Calculated properties

compound; space group; case; theory; result; expt.
Na2SrTa2O7; I4/mmm; -; r2SCAN meta-GGA; volume 13.3 Å³ per atom; -
FeCl3; R-3c; transition: Néel; r2SCAN+U fit to orders, Monte Carlo; Néel temperature by the fit to orders 334 K; FeCl3 (R-3): Néel temperature 9 K (Mossbauer spectroscopy)
sulvanite-type copper tantalum telluride; -; -; DD-r2SCANH with spin-orbit coupling; excess of the least direct gap over the band gap by DD-r2SCANH 0.63 eV; -
NaCN (sodium cyanide); Imm2; -; r2SCAN+rVV10; "density 1.75 g/cm³; energy above competing phases 210 meV/atom; cohesive energy 4.84 eV/atom"; NaCN (Fm-3m): density 1.6 g/cm³ (298 K)
PtIr3Gd2Si4; P-4m2; -; r2SCAN meta-GGA; volume 16.6 Å³ per atom; -
Be3As2; P42/nmc; -; diffusion Monte Carlo on cohesion (with LDA's fixed nodes, against r2SCAN+rVV10); correction by diffusion Monte Carlo to the cohesive energy -0.40 eV per atom; -
I2O5 (iodine pentoxide); Cc; -; HSE06 hybrid DFT; computed least direct gap 3.83 eV; -
Pd2CuF6; P21/c; -; r2SCAN meta-GGA; formation energy -1.53 eV per atom; -